amorphous SiO2 with 4.1×10¹⁴ OH/cm², reaction O-[C4H12NSi]* + Ru(EtCp)2 → O-Ru(EtCp)* + [C4H12NSi]EtCp (Ru(EtCp)2 = bis(ethylcyclopentadienyl)ruthenium) at a full inhibitor layer of bis(dimethylamino)dimethylsilane (bound by SiMe2(NMe2)2 + H* → SiC4H12N* + C2H7N; 2.1 per nm²), surface cell area 1.45 nm², p = 10 Pa by transition-state theory on HSE06-D3(BJ)//r2SCAN+rVV10 (remark: not checked against measurements; from a constrained structure, not a true saddle; one patch of a glass that a learned potential made; the final products' energy is unknown; the slab has a lower form; with estimated vibrations) -> log10 of the net rate per site in s⁻¹ at 150 °C, ignoring competing reactions -48.0, log10 of the net rate per site in s⁻¹ at 250 °C, ignoring competing reactions -39.5, log10 of the net rate per site in s⁻¹ at 350 °C, ignoring competing reactions -33.7
amorphous Al2O3 with 7.2×10¹⁴ OH/cm², reaction O-H* + MoCl5 → O-MoCl4* + HCl at a full inhibitor layer of butyl(dimethylamino)dimethylsilane (bound by SiMe2(nBu)(NMe2) + H* → SiC6H15* + C2H7N; 2.7 per nm²), surface cell area 1.11 nm², p = 10 Pa by transition-state theory on optB88-vdW//r2SCAN+rVV10 (remark: not checked against measurements; a higher saddle may lie on the way; from a constrained structure, not a true saddle; one patch of a glass that a learned potential made; the slab has a lower form; with estimated vibrations) -> log10 of the net rate per site in s⁻¹ at 250 °C, ignoring competing reactions -26.7, log10 of the net rate per site in s⁻¹ at 400 °C, ignoring competing reactions -21.3, log10 of the net rate per site in s⁻¹ at 550 °C, ignoring competing reactions -17.8
bare Ru(0001), reaction Hf(NEtMe)4 → Hf(NEtMe)3* + NEtMe* (Hf(NEtMe)4 = tetrakis(ethylmethylamido)hafnium) at a full inhibitor layer of (dimethylamino)trimethylsilane (bound by SiMe3(NMe2) → SiC5H14N* + ½ H2; 1.9 per nm²), 1.57 nm² cell, gas at 10 Pa by transition-state theory on r2SCAN+rVV10 (remark: not checked against measurements; from a constrained structure, not a true saddle; the inhibitors move aside, over an unknown barrier; the product can fall back, so it assumes a further step that takes 1 s; with estimated vibrations) -> log10 of the net rate per site in s⁻¹ at 150 °C, ignoring competing reactions -29.7, log10 of the net rate per site in s⁻¹ at 250 °C, ignoring competing reactions -27.9, log10 of the net rate per site in s⁻¹ at 350 °C, ignoring competing reactions -26.7
amorphous Si3N4 with 4.3 NH2 and 4.3 NH per nm², reaction [C6H4N3]* + Mo(CO)6 → [C6H4N3]Mo(CO)5* + CO at a full inhibitor layer of benzotriazole (bound by benzotriazole + NH2* → C6H4N3* + NH3; 3.4 per nm²), less one molecule per cell,, 1.16 nm² cell, gas at 10 Pa by transition-state theory on r2SCAN+rVV10 (remark: not checked against measurements; an unconfirmed saddle; its edge-sharing tetrahedra may be unusually reactive; one patch of a glass that a learned potential made; the separated products may be too high; the slab has a lower form; with estimated vibrations) -> log10 of the net rate per site in s⁻¹ at 150 °C, ignoring competing reactions -9.2, log10 of the net rate per site in s⁻¹ at 250 °C, ignoring competing reactions -7.4, log10 of the net rate per site in s⁻¹ at 350 °C, ignoring competing reactions -6.2
bare W(110), reaction Hf(MeCp)2Me(OMe) → Hf(MeCp)2(OMe)* + Me* (Hf(MeCp)2Me(OMe) = methoxo(methyl)bis(methylcyclopentadienyl)hafnium) at a full inhibitor layer of trimethoxy(propyl)silane (bound by Si(nPr)(OMe)3 → SiC5H13O2* + CH2O* + ½ H2; 2.0 per nm²), less one molecule per cell,, 1.48 nm² cell, gas at 10 Pa by transition-state theory on optB88-vdW//r2SCAN+rVV10 (remark: not checked against measurements; from a constrained structure, not a true saddle; other bonds change too; the product can fall back, so it assumes a further step that takes 1 s; the reference layer relaxed to a lower form; with estimated vibrations) -> log10 of the net rate per site in s⁻¹ at 150 °C, ignoring competing reactions -3.7, log10 of the net rate per site in s⁻¹ at 250 °C, ignoring competing reactions -3.8, log10 of the net rate per site in s⁻¹ at 350 °C, ignoring competing reactions -5.9
bare Mo(110), reaction [C5H4N]* + Mo(NtBu)2(NMe2)2 → NMe2* + [C5H4N]Mo(NtBu)2(NMe2)* (Mo(NtBu)2(NMe2)2 = bis(tert-butylimido)bis(dimethylamido)molybdenum) at a full inhibitor layer of pyridine (bound by pyridine → C5H4N* + ½ H2; 4.6 per nm²), less one molecule per cell,, 1.54 nm² cell, gas at 10 Pa by transition-state theory on r2SCAN+rVV10 (remark: not checked against measurements; from a constrained structure, not a true saddle; its electronic state is in doubt; the product can fall back, so it assumes a further step that takes 1 s; with estimated vibrations) -> log10 of the net rate per site in s⁻¹ at 150 °C, ignoring competing reactions -29.9, log10 of the net rate per site in s⁻¹ at 250 °C, ignoring competing reactions -27.9, log10 of the net rate per site in s⁻¹ at 350 °C, ignoring competing reactions -26.5
amorphous HfO2 with 6.7 OH per nm², reaction O-H* + Si(nPr)(OMe)3 → O-Si(nPr)(OMe)2* + MeOH (Si(nPr)(OMe)3 = trimethoxy(propyl)silane), 1.19 nm² cell, gas at 10 Pa by transition-state theory on HSE06-D3(BJ)//r2SCAN+rVV10 (remark: r2SCAN+rVV10 missed its lab check on sticking probabilities; one patch of a glass that a learned potential made; other bonds change too) -> log10 of the net rate per site in s⁻¹ at 150 °C, ignoring competing reactions 2.3, log10 of the net rate per site in s⁻¹ at 250 °C, ignoring competing reactions 2.0, log10 of the net rate per site in s⁻¹ at 350 °C, ignoring competing reactions 0.8, log10 of the net rate per site in s⁻¹ at 450 °C, ignoring competing reactions -0.1